{"formula": "Ir3In7", "sg": "Im-3m", "xc": "r2SCAN", "permittivity at 633 nm (ε1)": 5.2, "permittivity at 633 nm (ε2)": 11}
{"formula": "N1 Pt1 Zr2", "sg": "Cmcm, orthorhombic", "xc": "r2SCAN", "permittivity at 633 nm (ε1)": 3.8, "permittivity at 633 nm (ε2)": 19}
{"formula": "Ir3 Mg1 P2", "sg": "C2/m, monoclinic", "xc": "r2SCAN", "permittivity at 633 nm (ε1)": 8.7, "permittivity at 633 nm (ε2)": 19}
{"formula": "Au2 In1 Sr1 Zn2", "sg": "P-3m1, trigonal", "xc": "r2SCAN", "permittivity at 633 nm (ε1)": -5.5, "permittivity at 633 nm (ε2)": 19}